Computed values

(100)-oriented AgSn surface (I4/m), thickness t = 15.9 Å | PET-OMat-S (machine-learned potential) | surface energy γ: 0.46 J/m^2
(010)-oriented Sn5BiSe6 surface (C2/m), thickness t = 6.2 Å | PET-OMat-S (machine-learned potential) (remark: doubtful) | surface energy γ: 0.36 J/m^2
(010)-oriented CdHg4SeTe4 surface (Imm2), thickness t = 9.1 Å | PET-OMAD-S (machine-learned potential) | surface energy γ: 0.17 J/m^2
(110)-oriented WRu2Si surface (P4/mmm), thickness t = 6.0 Å | r2SCAN+SOC | surface energy γ: 2.70 J/m^2